First-principles data

When β-Li5AlO4 is calculated with r2SCAN, the density is 2.27 g/cm³, the energy above the lowest-energy combination of other phases is 5 meV per atom and the cohesive energy of the solid is 4.67 eV atom⁻¹. When Li5AlO4 (phase not stated) is measured, the density is 2.22 g/cm³.

We ran r²SCAN+rVV10 on MnOCl (P21/m) and found that its density is 3.59 g/cm³, its energy above the lowest-energy combination of other phases is 55 meV per atom and its cohesive energy of the solid is 4.36 eV atom⁻¹.

When KGaF4 (P4/mmm) is calculated with r2SCAN, the density is 3.42 g/cm³ and the cohesive energy of the solid is 4.18 eV atom⁻¹.

We ran PBE on CsCl-type LaZn (Pm-3m) and found that its density is 6.36 g/cm³, its energy above the lowest-energy combination of other phases is -30 meV per atom, its cohesive energy of the solid is 2.99 eV atom⁻¹ and its density of states at the Fermi energy is 1.07 per eV per atom.

When AgIO4 (I41/a) is calculated with r²SCAN+rVV10, the density is 5.99 g/cm³, the energy above the lowest-energy combination of other phases is 141 meV per atom and the cohesive energy of the solid is 2.85 eV atom⁻¹. When it is measured, the density is 5.57 g/cm³.

We ran r2SCAN on RbLiIn2O4 (R-3m) and found that its density is 6.09 g/cm³ and its cohesive energy of the solid is 4.13 eV atom⁻¹.

When Ac2MgO4 (Cmce) is calculated with r2SCAN, the density is 8.76 g/cm³, the energy above the lowest-energy combination of other phases is 7 meV per atom and the cohesive energy of the solid is 6.29 eV atom⁻¹.

When LuOsGe (I4/mmm) is calculated with r2SCAN, the density is 12.79 g/cm³, the energy above the lowest-energy combination of other phases is 461 meV per atom, the cohesive energy of the solid is 5.61 eV atom⁻¹ and the density of states at the Fermi energy is 0.66 per eV per atom.